Computed values

| crystal | symmetry | case | theory | remark | ionization energy [eV] |
|---|---|---|---|---|---|
| Bi2Sb2S3Se3 | Pmc21 | sheet, 2 layers | DFT (PBEsol) | doubtful | 5.32 |
| Sn4GeTe5 | R-3m | (11-20) surface, 6.6 Å film | mBEEF | doubtful: the cells may differ in a second way, such as a distortion that only some of them made, so their differences needn't come from the stated change | 4.69 |